r2SCAN+rVV10 predicts that a free-standing (-101) film of 10 cation layers cut from monoclinic (P21/c) Hf0.5Zr0.5O2 (Hf and Zr in alternate planes, bare) (remark: not checked against measurements; the k-mesh can miss a band edge) has an electron affinity (from the bulk band edge, mean of both faces) of 2.62 eV.

r2SCAN+rVV10 gives a free-standing (111) film of 5 cation layers cut from polar orthorhombic (Pca21) ZrO2 (polar axis c, 1×2 cell, with 1 × (F⁻ added on the positive face and O replaced by F on the negative face) per 92 Å² cell) (remark: not checked against measurements; the k-mesh can miss a band edge) an electron affinity (from the bulk band edge, polarization's positive face) of 2.77 eV and an electron affinity (from the bulk band edge, polarization's negative face) of 3.30 eV.

one-shot HSE06 on r2SCAN+rVV10 orbitals and geometries predicts that a substrate-free HfO2 film 6 cation layers thick, cut parallel to the (100) plane of the antipolar Pbca crystal (indexed on a 10.0 × 5.2 × 5.0 Å cell, with 1 HF taken up on each face per 26 Å² cell) (remark: not checked against measurements; sensitive to the arrangement of H; the k-mesh can miss a band edge) has an electron affinity (from the bulk band edge, mean of both faces) of 2.99 eV.

one-shot HSE06 on r2SCAN+rVV10 orbitals and geometries predicts that a suspended 6-cation-layer-thick TiO2 membrane cut parallel to the (112) plane of anatase (I41/amd) (with 1 NH3 taken up on each face per 29 Å² cell) (remark: not checked against measurements; sensitive to the arrangement of H; one-shot gaps come out too wide in this compound; the k-mesh can miss a band edge) has an electron affinity (from the bulk band edge, mean of both faces) of 2.91 eV.